Task: estimate the RPBE ΔSCF on r2SCAN+rVV10 geometries result for a surface Ru atom (bonded to 2 H and 9 Ru, and to O of the adsorbate; level with the adsorbate-free surface's top heavy atom; one of 2 alike) beside intact adsorbed O3 on Ru(0001) with 1 ML of H in fcc sites (coverage 0.99 per nm²) (remark: at best metastable, as a reacted form is lower; a bond of the surface opens).
Answer: core-level Ru 3d5/2 binding energy (from the Fermi level, calibrated to one measured line) 279.84 eV and core-level Ru 3d5/2 binding-energy shift (relative to the substrate's own line) -0.15 eV

Task: estimate the r2SCAN ΔSCF on r2SCAN+rVV10 geometries result for a surface Ru atom (bonded to 6 Al and 4 Ru, and to Cl of the adsorbate; 0.1 Å above the adsorbate-free surface's top heavy atom; one of 2 alike) beside intact adsorbed BCl3 on bare (110) face of RuAl (coverage 1.00 per nm²) (remark: its lab check passed, but had no case like this; its calibration, in a metal, may not carry over; at best metastable, as a reacted form is lower).
Answer: core-level Ru 3d5/2 binding energy (from the Fermi level, calibrated to one measured line) 278.68 eV